Simulation summary

formula  space group  system  method  remark  result
LaPt₅ intermetallic  P6/mmm, No. 191  -  DFT-PBEsol  -  density of states within about 0.4 eV of the Fermi level 0.704 states/eV per atom
YTi₂S₄I  P4/mmm, No. 123  (1 0 1) surface, 8.3 Å film  DFT-PBEsol  -  work function 4.8 eV
copper oxide CuO  P4₂/mmc, No. 131  P_O center, 1 in 16  DFT-PBEsol  -  lattice constant a 2.935 Å; lattice constant c 5.136 Å; mean distance from the doped site to its 4 nearest neighbours 2.160 Å; change in volume per atom 3.314 %
ZrSn₂SeS₅  -  nanosheet  DFT-PBEsol  doubtful  electron affinity 5.6 eV
aluminum indium nitride AlInN₂  P4̄m2, No. 115  -  DFT-PBEsol  -  elastic Debye temperature 536.0 K
molybdenum cobalt nickel silicide MoCoNiSi₃  R3m, No. 160  (112̄0) surface, 3.8 Å film  DFT-PBE  doubtful: it includes the strain energy of another functional's geometry  surface energy 1.7 J/m²
thorium ruthenium germanide ThRu₂Ge₂  I4/mmm, No. 139  -  DFT-PBEsol  -  volume 18 Å³ per atom
Ag₃AsO₄  P4̄3n, No. 218  -  DFT (r2SCAN)  doubtful  density of states within about 0.4 eV of the Fermi level 0.056 states/eV per atom
LaSiGeTaO₈  I4̄m2, No. 119  -  DFT-PBEsol  -  density 6.148 g/cm³; mean distance to the nearest neighbour 1.801 Å; lattice constant a 6.951 Å; lattice constant c 6.132 Å; mean distance from Si to its 4 nearest neighbours 1.672 Å
Al₂PAs  R3m, No. 160  Zn_Al center (next to 3 As and 1 P), under -1% of biaxial strain in the (0001) plane ({111} on the underlying cubic axes), 1 in 14  DFT-PBEsol  -  lattice constant a 3.902 Å; lattice constant c 19.51 Å; mean distance from the doped site to its 4 nearest neighbours 2.399 Å; change in volume per atom 0.454 %
hübnerite (MnWO₄)  -  -  hybrid DFT (HSE06)  -  calculated band gap 2.1 eV
rubidium potassium selenide RbKSe₃  P1, No. 1  As_Se center (site 2 of 4), 1 in 18  DFT (LDA)  doubtful: it includes the strain energy of another functional's geometry  substitution energy 1.7 eV
tungsten molybdenum silicide W₂MoSi₆  C222, No. 21  (0 0 1) surface, 19.8 Å film  DFT (r2SCAN)  -  work function 4.2 eV
tetragonal SnO  -  nanosheet, 1 layer  PBE+D3(BJ)  -  mean distance to the nearest neighbour 2.249 Å; height between the outermost atoms 2.374 Å; lattice constant a 3.820 Å
Ga2B2N2SbAs  Pm  -  MACE-MPA-0 (machine-learned potential)  -  volume 14 Å³ per atom
antifluorite Mg₂Sn  -  (1 1 1) surface, 3.9 Å film  DFT-PBEsol  -  surface energy 0.6 J/m²